{"compound": "TiNb3C2N2", "space_group": "I4/mmm", "system": "neutral C-on-N antisite, 32-atom cell", "method": "r2SCAN meta-GGA", "average displacement of first-nearest-neighbor atoms away from the defect site [Å]": -0.043, "displacement d_max of the most displaced host atom [Å]": 0.065}
{"compound": "SrAg5Al7", "space_group": "Cm", "system": "neutral Al vacancy (next to 4 Ag, 9 Al and 1 Sr), 26-atom cell", "method": "r2SCAN meta-GGA", "average displacement of first-nearest-neighbor atoms away from the defect site [Å]": -0.038, "displacement d_max of the most displaced host atom [Å]": 0.117}
{"compound": "HfZrPd2Cu2Al2", "space_group": "P-4m2", "system": "neutral Al antisite on the Cu site (Al_Cu), periodic cell with 32 atoms", "method": "r2SCAN meta-GGA", "average displacement of first-nearest-neighbor atoms away from the defect site [Å]": 0.067, "displacement d_max of the most displaced host atom [Å]": 0.093}
{"compound": "WMo2S6", "space_group": "Cm", "system": "neutral vacancy on the Mo sublattice (V_Mo), periodic cell with 36 atoms", "method": "r2SCAN+D3(BJ)", "average displacement of first-nearest-neighbor atoms away from the defect site [Å]": 0.043, "displacement d_max of the most displaced host atom [Å]": 0.069}
{"compound": "In3Al2P3Sb2", "space_group": "Cm", "system": "neutral Sb antisite on the Al site (Sb_Al) (next to 4 P), periodic cell with 30 atoms", "method": "r2SCAN meta-GGA", "average displacement of first-nearest-neighbor atoms away from the defect site [Å]": 0.224, "displacement d_max of the most displaced host atom [Å]": 0.333}
{"compound": "La2Pd2In", "space_group": "P4/mbm", "system": "neutral La antisite on the Pd site (La_Pd), periodic cell with 30 atoms", "method": "r2SCAN meta-GGA", "average displacement of first-nearest-neighbor atoms away from the defect site [Å]": 0.155, "displacement d_max of the most displaced host atom [Å]": 0.205}
{"compound": "LaRuIn5", "space_group": "P4/mmm", "system": "neutral vacancy on the In sublattice (V_In) (12-fold site), periodic cell with 28 atoms", "method": "r2SCAN meta-GGA", "average displacement of first-nearest-neighbor atoms away from the defect site [Å]": -0.005, "displacement d_max of the most displaced host atom [Å]": 0.021}
{"compound": "USAs", "space_group": "P4/nmm", "system": "neutral As antisite on the S site (As_S), periodic cell with 24 atoms", "method": "DFT (PBEsol)", "average displacement of first-nearest-neighbor atoms away from the defect site [Å]": 0.040, "displacement d_max of the most displaced host atom [Å]": 0.042}
{"compound": "SiSn", "space_group": "P3m1", "system": "neutral Sn vacancy (site 4 of 4), 32-atom cell", "method": "r2SCAN meta-GGA", "average displacement of first-nearest-neighbor atoms away from the defect site [Å]": -0.125, "displacement d_max of the most displaced host atom [Å]": 0.155}
{"compound": "BaNiSe2O8", "space_group": "R-3", "system": "neutral O vacancy (3-fold site), 36-atom cell", "method": "HSE06 hybrid DFT", "average displacement of first-nearest-neighbor atoms away from the defect site [Å]": -0.212, "displacement d_max of the most displaced host atom [Å]": 0.540}
{"compound": "Sr3Pt7Au2", "space_group": "C2/m", "system": "neutral vacancy on the Pt sublattice (V_Pt) (6-fold site), periodic cell with 36 atoms", "method": "r2SCAN meta-GGA", "average displacement of first-nearest-neighbor atoms away from the defect site [Å]": 0.033, "displacement d_max of the most displaced host atom [Å]": 0.079}
{"compound": "Ba2MgCu3As4", "space_group": "P-4m2", "system": "neutral vacancy on the Cu sublattice (V_Cu) (5-fold site), periodic cell with 30 atoms", "method": "r2SCAN meta-GGA", "average displacement of first-nearest-neighbor atoms away from the defect site [Å]": 0.103, "displacement d_max of the most displaced host atom [Å]": 0.152}